| Compound | Case | Theory | 2M_S at R = 0.5 Å | 2M_S at R = 0.6 Å | 2M_S at R = 0.7 Å | 2M_S at R = 0.8 Å | 2M_S at R = 0.9 Å | 2M_S at R = 1 Å |
|---|---|---|---|---|---|---|---|---|
| an isolated pair of neutral Ne and Fe atoms | lowest electronic state found, spin-unrestricted | scalar-relativistic r2SCAN | 2 | 2 | 2 | 2 | 2 | 2 |